Simulation summary

compound  case  theory  remark  quadrupole coupling C_Q of ⁶⁷Zn [MHz]
amorphous form of InGaZnO4  Zn atom (bonded to 4 O; 3.47 Å from the defect) at an O vacancy (charge +2; the missing O was bonded to 1 In, 1 Ga and 2 Zn; nearest metals Zn at 1.9 Å, Ga at 2.1 Å, Zn at 2.5 Å, In at 3.0 Å and Ga at 3.1 Å)  LAK on r²SCAN geometries  such values missed their lab check; a learned potential made the glass  -30.8